First-principles data

Calculations on a boron antisite on the nitrogen site in cubic boron nitride (space group F-43m) (charge 0, spin 1, about Cs symmetry, nucleus: B with 3 N at 1.53 to 1.57 Å and 1 B at 1.66 Å, 1.66 Å from the atom with the most spin) with HSE06 (remark: the ground state is unsure) yield a nuclear quadrupole coupling constant of ¹¹B of -0.93 MHz, a quadrupole asymmetry parameter of 0.45, a site spin magnetisation (Voronoi-cell integration) of 0.146 electrons, a spin-up minus spin-down s occupation in the atom's PAW sphere of 0.015 electrons and a p contribution to the site's PAW-sphere spin magnetisation of 0.096 electrons.